Simulation summary

| crystal | symmetry | theory | root-mean-square displacement of O along one axis at 298 K by HSE06 [Å] | mean frequency of O's phonons by HSE06 [cm⁻¹] |
|---|---|---|---|---|
| β-magnesium molybdate | - | harmonic phonons in HSE06 (as a correction to r2SCAN's) | 0.112 | 454 |
| orthorhombic MgSn2O5 | Cmcm | harmonic phonons in HSE06 (as a correction to r2SCAN's) | 0.082 | 458 |
| BaMg2O3 | Immm | harmonic phonons in HSE06 (as a correction to r2SCAN's) | 0.08 | 381 |
| triclinic calcium pyrovanadate | P-1 | harmonic phonons in HSE06 (as a correction to r2SCAN's) | 0.100 | 438 |
| orthorhombic La3FeO6 | Cmc21 | harmonic phonons in HSE06 (as a correction to r2SCAN's, with PBEsol+U's Born charges) | 0.089 | 366 |
| ilmenite magnesium titanate | - | harmonic phonons in HSE06 (as a correction to r2SCAN's) | 0.07 | 460 |